DFT results

Crystal	System	Theory	Remark	¹⁷O quadrupolar coupling constant C_Q [MHz]
low-density amorphous structure of InGaZnO4 at 4.75 grams per cubic centimetre	O atom (bonded to 2 In and 1 Ga at 1.82 to 2.14 Å), defect-free, quenched sample 7	r2SCAN with semicore states	such values missed their lab check; a learned potential made the glass	4.35